DFT results

DFT-r2SCAN predicts that LaRuC₂ [#38] has a calculated energy band gap of 0.00 eV. DFT-r2SCAN predicts that niobium nitride [#221] has a density of 6.97 g cm⁻³, a decomposition energy (negative if stable) of 604 meV atom⁻¹, a cohesive energy Ec of 6.34 eV/atom and a density of states at the Fermi level of 0.85 per eV per atom. When NbN (B1 (NaCl), Fm-3m) is measured, the density is 8.43 g/cm³. When NbN (phase not stated) is measured, the cohesive energy is 347 kcal/mol, or 7.52 eV per atom. DFT-r2SCAN predicts that La2Pd3Cd14 [R-3m] has an enthalpy of formation of -0.37 eV/atom. DFT-PBE gives CrMo2O6 [P42/mnm] a bulk modulus of 245 GPa. r2SCAN+U gives MnVBr4 [P21/c] a largest atomic magnetic moment of 4.54 Bohr magnetons, a spontaneous magnetization of 0.00 T and a FM stabilisation energy against the most favourable competing order of -8 meV per magnetic atom. r2SCAN+rVV10 predicts that PtI₃Cl [#9] has an average volume per atom of 32.6 A^3/atom. HSE06+D3 gives PtO2 [I4/m] a magnetic moment per atom of 0.00 μB per atom. DFT-HSE06 predicts that KTlF₄ [#88] has a calculated energy band gap of 4.46 eV. r2SCAN+U predicts that Cs₆V₂Br₅F₇ [#99] has an enthalpy of formation of -2.58 eV/atom. DFT-r2SCAN gives CaCrO4 [I41/amd] a magnetic moment per atom of 0.00 μB per atom. r2SCAN+rVV10 predicts that WSi₄ON₆ [#187] has a density of 5.28 g cm⁻³, a decomposition energy (negative if stable) of 63 meV atom⁻¹ and a cohesive energy Ec of 6.34 eV/atom. r2SCAN+rVV10 predicts that CuAu₃S₄ [#12] has an enthalpy of formation of -0.10 eV/atom.